formula, space group, system, functional, remark, result
GaAs3O9, Cc, -, r2SCAN, -, highest polar longitudinal optical phonon frequency 1017 cm-1
Ag₆CrSiO₈, No. 141, valence-band holes, HSE06 + spin-orbit coupling, -, (S²σ/τ)_max at T = 300 K 4.4 ×10¹⁰ W/(m K² s); (S²σ/τ)_max at T = 600 K 10 ×10¹⁰ W/(m K² s); (S²σ/τ)_max at T = 900 K 13 ×10¹⁰ W/(m K² s)
NH₄VO₃, No. 57, -, r2SCAN+rVV10, -, shortest N–H distance 1.02 Å; shortest V–O distance 1.63 Å
BaIn(BF₄)F₂, No. 1, valence-band holes, HSE06 + spin-orbit coupling, -, S at carrier concentration 1e+18 cm⁻³ and T = 600 K 771 μV/K; S at carrier concentration 1e+19 cm⁻³ and T = 600 K 573 μV/K; S at carrier concentration 1e+20 cm⁻³ and T = 600 K 375 μV/K; S at carrier concentration 1e+21 cm⁻³ and T = 600 K 179 μV/K
RhPS, No. 198, -, r2SCAN, -, electronic dielectric constant 15.6; ionic part of the relative permittivity 2.67; refractive index 3.96; birefringence Δn 0.000; reflectivity below the band gap 0.356; high-frequency polarizability α_∞ 9.00 Å³ per formula unit
Ca₂ZrO₄, No. 55, -, r2SCAN, -, Ca root mean square displacement (1D RMSD) at 298 K 0.074 Å; Zr root mean square displacement (1D RMSD) at 298 K 0.062 Å; O root mean square displacement (1D RMSD) at 298 K 0.076 Å
Sr2(CN2)Cl2, C2/m, -, r2SCAN, -, mean force-constant self-term for Sr 93 N/m; mean force-constant self-term for C 868 N/m; mean force-constant self-term for N 482 N/m; mean force-constant self-term for Cl 50 N/m
Fe₁₁O₁₂, No. 2, -, r2SCAN+U, -, Fe root mean square displacement (1D RMSD) at 298 K 0.073 Å; O root mean square displacement (1D RMSD) at 298 K 0.077 Å
SrSnS₂, No. 8, free carriers (electrons), HSE06 + spin-orbit coupling, -, S at carrier concentration 1e+18 cm⁻³ and T = 900 K -489 μV/K; S at carrier concentration 1e+19 cm⁻³ and T = 900 K -335 μV/K; S at carrier concentration 1e+20 cm⁻³ and T = 900 K -157 μV/K
Mg₄P₆N₁₂Te, No. 217, -, r2SCAN, signs depend on the cell's orientation, ionic contribution to the Pockels coefficient r41 -0.06 pm/V
Sr₃P₄, No. 43, -, r2SCAN+rVV10, -, mean force-constant self-term for Sr 82 N/m; mean force-constant self-term for P 119 N/m
Ca₂Rh₂Al, No. 71, -, r2SCAN, -, resistivity at 300 K with current parallel to a 8.3 uOhm cm; resistivity ρ_b at T = 300 K 14 uOhm cm; c-axis resistivity at 300 K 22 uOhm cm